First-principles data

Formula; Space group; Method; Unscreened free-electron (Drude) plasma energy [eV]; Minimum unscreened plasma energy over polarizations [eV]; Lowest bulk plasmon energy [eV]; Fraction of incident sunlight absorbed by an opaque specimen [%]; T_vis of a 10 nm film [%]; Hyperbolic bandwidth [eV]
LaMgFeAl2; P4/mmm; r²SCAN; 2.51; 2.43; 13.03; 51; 25; 0.00